Computed values

formula  case  method  remark  result
bare Ru(0001)  reaction Cu(hfac)2 → C10HCuF12O4* + H* (by C-H scission; Cu(hfac)2 = bis(hexafluoroacetylacetonato)copper), 1.57 nm² cell, gas at 10 Pa  transition-state theory on optB88-vdW//r²SCAN+rVV10  r2SCAN+rVV10 missed its lab check on sticking probabilities; crowded by its periodic images; the adsorbed molecule has a nearly broken bond  Arrhenius activation energy referenced to the adsorbed state at 250 °C 1.41 eV; log10 of the forward rate constant from the adsorbed state (s⁻¹) at 250 °C -0.1
non-crystalline Si3N4 with 4.3 surface NH2 and 4.3 surface NH per square nanometer  reaction N-H* + Hf(NMe2)4 → N-Hf(NMe2)3* + HNMe2 (Hf(NMe2)4 = tetrakis(dimethylamido)hafnium) at a full inhibitor layer of phenol (bound by phenol → C6H5O* + H*; 1.7 per nm²), in-plane cell area 1.16 nm²  optB88-vdW//r²SCAN+rVV10  not checked against measurements; its edge-sharing tetrahedra may be unusually reactive; one patch of a glass that a learned potential made; the slab has a lower form  transition-state energy referenced to the reactants at infinite separation -0.46 eV; energy barrier with respect to the adsorbed state 0.95 eV; shift of the transition-state energy by the inhibitor, inhibited less uninhibited surface, each at its best site 0.48 eV; adsorbed-product state energy with respect to the isolated reactants -1.01 eV; ΔEr for non-interacting reactants going to non-interacting products -1.00 eV
bare (100) face of TiN  reaction [C6H6O3P]* + Ru(tmm)(CO)3 → [C6H6O3P]Ru(tmm)(CO)2* + CO (Ru(tmm)(CO)3 = tricarbonyl(trimethylenemethane)ruthenium) at a full inhibitor layer of phenylphosphonic acid (bound by PhPO3H2 → PC6H6O3* + ½ H2; 4.5 per nm²), surface cell area 1.78 nm², p = 10 Pa  transition-state theory on r²SCAN+rVV10  not checked against measurements; from a constrained structure, not a true saddle; its electronic state is in doubt; with estimated vibrations  lg(A/s⁻¹) for the forward reaction of the adsorbed reactant, T = 250 °C 11.3; log10 of the forward rate constant from the adsorbed state (s⁻¹) at 250 °C -42.4
clean (111) surface of copper  reaction HfCp(OMe)3 → Hf(OMe)3* + C5H5* (HfCp(OMe)3 = (cyclopentadienyl)trimethoxohafnium) at a full inhibitor layer of butanethiol (bound by BuSH → C4H9S* + ½ H2; 6.1 per nm²), in-plane cell area 1.48 nm²  optB88-vdW//r²SCAN+rVV10  not checked against measurements; a structure isn't fully relaxed; a surface atom is drawn up, over an unknown barrier; from a constrained structure, not a true saddle; its electronic state is in doubt  transition-state energy referenced to the reactants at infinite separation 3.35 eV; energy barrier with respect to the adsorbed state 3.97 eV; shift of the transition-state energy by the inhibitor, inhibited less uninhibited surface, each at its best site 3.57 eV
non-crystalline HfO2 with 6.7 surface OH groups per square nanometer  reaction MoOCl4 → MoOCl3* + Cl*, surface cell area 1.19 nm², p = 10 Pa  transition-state theory on HSE06-D3(BJ)//r²SCAN+rVV10  r2SCAN+rVV10 missed its lab check on sticking probabilities; a lower path may exist; a proton moves first, over the path's highest saddle; includes a rearrangement of the surface; one patch of a glass that a learned potential made; other bonds change too  log10 of the net rate per site in s⁻¹ at 150 °C, ignoring competing reactions 3.6; log10 of the net rate per site in s⁻¹ at 250 °C, ignoring competing reactions 3.0; log10 of the net rate per site in s⁻¹ at 350 °C, ignoring competing reactions 2.5; log10 of the net rate per site in s⁻¹ at 450 °C, ignoring competing reactions 2.1
bare TiC(100)  reaction Ru(dmbd)(CO)3 → C9H9O3Ru* + H* (by C-H scission; Ru(dmbd)(CO)3 = tricarbonyl(2,3-dimethylbutadiene)ruthenium), 1.21 nm² cell, gas at 10 Pa  transition-state theory on optB88-vdW//r²SCAN+rVV10  r2SCAN+rVV10 missed its lab check on sticking probabilities; with estimated vibrations  log10 of the forward rate constant from the adsorbed state (s⁻¹) at 250 °C 0.9
methylated amorphous SiO2 (a model of SiOCH), with 2.8 Si-CH3 and 1.4 OH per nm²  HCl adsorbed on a full inhibitor layer of acetic acid (bound by AcOH + OH* → C2H3O2* + H2O; 0.7 per nm²), 1.45 nm² cell  rev-vdW-DF2//r²SCAN+rVV10  r2SCAN+rVV10 missed its lab check on layers' densities and losses; one patch of a glass that a learned potential made; the slab may have a lower form  adsorption energy for molecular (undissociated) adsorption, negative if favourable -0.35 eV
bare W(110)  WF6 adsorbed on a full inhibitor layer of butanethiol (bound by BuSH → C4H9S* + ½ H2; 6.1 per nm²), less one molecule per cell,, 1.48 nm² cell  optB88-vdW//r²SCAN+rVV10  not checked against measurements; the inhibitors move aside, over an unknown barrier; the reference layer relaxed to a lower form  adsorption energy for molecular (undissociated) adsorption, negative if favourable -1.75 eV